Calculated properties

compound, symmetry, case, functional, "best-to-worst-axis S²σ ratio at 600 K from AMSET, at the hole concentration that maximises the best-axis S²σ", "figure of merit zT at 600 K and optimal hole doping, using an assumed value of κl", deformation potential E_def of the valence band [eV], ε∞ used in AMSET
ZnInAsTe, R3m, "temperature: 600, carriers: holes, doping: 19", DFT (r2SCAN), 1.0, 0.73, 2.2, 10.2